With PBEsol, we obtain for B substituting for Al (site 2 of 5) in Ga3Al5P5Sb3 in Pmm2 (1 in 10) a substitution energy of 1.55 eV.

Calculations on a Co-for-Ni substitution (Co$_\text{Ni}$) in tetragonal As1 Ge1 Ni1 Zr1 in P4/nmm, tetragonal (1 in 8) with BEEF-vdW (remark: doubtful: it includes the strain energy of another functional's geometry) yield a substitution energy of 0.12 eV.

With r²SCAN+D3(BJ)-ATM, we obtain for Sr substituting for Ba (site 1 of 2) in Ba3Hf2InO9 in P-3m1 (1 in 6) a substitution energy of 0.25 eV.

With r²SCAN+D3(BJ), we obtain for a Cl-for-S substitution (Cl$_\text{S}$) (site 4 of 5) in monoclinic Mo1 S5 Te3 W3 in Pm, monoclinic (1 in 10) a substitution energy of 1.18 eV.

With PBEsol, we obtain for a Zn-for-Cd substitution (Zn$_\text{Cd}$) in orthorhombic Cd2 Mg1 O3 in Cmc2$_1$, orthorhombic (1 in 12) a substitution energy of -0.76 eV.

Calculations on Au substituting for W in hexagonal WSi2 in P6222 (1 in 9) with optPBE-vdW yield a substitution energy of 3.70 eV.

With PBEsol, we obtain for an Al-for-Zn substitution (Al$_\text{Zn}$) in stannite Cu$_2$ZnGeSe$_4$ (1 in 4) a substitution energy of -0.07 eV.

Calculations on In substituting for Ge (site 1 of 3) in La2Ni3MnGe4 in P-4m2 (1 in 16) with PET-OMat-S (machine-learned potential) yield a substitution energy of 0.91 eV.

Calculations on an As-for-S substitution (As$_\text{S}$) (site 2 of 2) in monoclinic B1 S3 Tl3 in P2$_1$/m, monoclinic (1 in 12) with rVV10 yield a substitution energy of 2.50 eV.

With r²SCAN, we obtain for an I-for-Se substitution (I$_\text{Se}$) in a sheet of Bi2 S2 Se1 (1 in 7) a substitution energy of 1.00 eV.

With r²SCAN+rVV10, we obtain for Pt substituting for Zn in ZnGeO3 in Pnma (1 in 8) a substitution energy of 5.19 eV.

Calculations on Te substituting for Ga in SC16 GaAs in Pa-3 (1 in 32) with PBEsol (remark: doubtful) yield a substitution energy of 1.63 eV.